Computed values

Compound, System, Method, Remark, Average bond length for the stretching mode [Å]
amorphous SiO2 with 4.1 OH per nm², "band of the Mo-O stretch of O bonded to Mo (one mode per cell) at the reacting site before the step O-H* + O-MoOCl3* → (O)2MoOCl2* + HCl (earlier: MoOCl4 binds at O-H and loses Cl as HCl), 1.5 nm² cell", DFT (PBEsol), "one small patch, and a learned potential made the glass", 1.662